Within DFT (r2SCAN), hexagonal Nb$_{5}$Ga$_{3}$B (niobium gallium boride) (P6$_{3}$/mcm) is found to have a modulus of rigidity of 127 GPa, a Young's modulus E of 311 GPa, a Poisson coefficient of 0.22, a crystallographic density D$_{x}$ of 8.12 g cm⁻³, a bulk modulus B of 185 GPa and an elastic anisotropy index Aᵁ of 0.00.